Computed values

Crystal & Space group & Theory & Remark & ΔE$_{mix}$ vs. C2/c KAgSiO$_{3}$ and C2/c KAgGeO$_{3}$ [meV per atom] \\
\hline
Ag$_{2}$GeK$_{2}$O$_{6}$Si & C2, no. 5 & PBEsol & doubtful: the cell and its end members may not have kept one structure & 3.333 \\